Calculated properties

- hexagonal SiC (4H, P6₃mc) with 3.0×10²¹ Be atoms/cm³ occupying 6.25% of the C positions, neutral dopant in a periodic supercell, quasi-cubic site with 4 Si neighbors, undoped r2SCAN lattice parameters, 3m site symmetry, without SOC: DFT (r2SCAN) (remark: not checked against measurements; another form is close in energy, and other methods may prefer it; the valence band edge is ill-defined) computed mean energy of the second-lowest majority-spin in-gap impurity band relative to the VBM 0.86 eV, computed lowest energy of the second-lowest majority-spin impurity band in the forbidden gap, measured from the valence-band maximum 0.41 eV, computed top of the second-lowest majority-spin impurity band in the gap above the valence band edge 2.05 eV, fractional occupancy of the second-lowest impurity band in the band gap, majority spin 81 %, share on Be of the second-lowest majority-spin impurity band in the gap 29 %, weight of the second-lowest majority-spin in-gap impurity band on the atoms neighboring Be 31 %
- β-Ga2O3:V (C2/m, [V] = 6.3×10²⁰ cm⁻³, on 1.67% of Ga sites), neutral dopants periodically arranged on sites with 6-fold oxygen coordination, undoped lattice constants from r2SCAN, SOC omitted: DFT (r2SCAN) (remark: not checked against measurements) computed mean energy of the second-lowest majority-spin in-gap impurity band relative to the VBM 2.28 eV, computed lowest energy of the second-lowest majority-spin impurity band in the forbidden gap, measured from the valence-band maximum 2.28 eV, computed top of the second-lowest majority-spin impurity band in the gap above the valence band edge 2.28 eV, fractional occupancy of the second-lowest impurity band in the band gap, majority spin 100 %, share on V of the second-lowest majority-spin impurity band in the gap 85 %, weight of the second-lowest majority-spin in-gap impurity band on the atoms neighboring V 9 %